First-principles data

compound, space group, case, functional, remark, result
CuMn3, No. 59, -, DFT-r2SCAN, doubtful, computed band gap 0.00 eV
O2S2SnSr2, No. 12, -, DFT-PBEsol, -, computed lowest direct band-gap energy E_dir 2.461 eV
IrO6RhSr, No. 163, -, DFT-r2SCAN, -, net magnetization 0.22 μB per atom
ilmenite-type zinc metatitanate, No. 148, -, BLYP, -, conduction-band effective mass 3.42 m_0
As5Ga6P, No. 5, "+3% uniaxial strain along [100], other dimensions held", DFT-HSE06, -, conduction-band effective mass 0.06 m_0
C8H26Al2N4, No. 2, -, DFT-HSE06, -, conduction-band effective mass 1.10 m_0
GeSSeSn, No. 10, -, DFT-r2SCAN, -, a 6.989 Å; unit-cell parameter b 4.035 Å; unit-cell edge length c 7.019 Å; theoretical density 5.377 g cm⁻³; average nearest-neighbour interatomic distance 2.824 Å; β angle of the conventional unit cell 109.3 °
GaMn2Ru, No. 123, -, MS-B86bl, not the ground state, atomic volume 13.0 Å^3/atom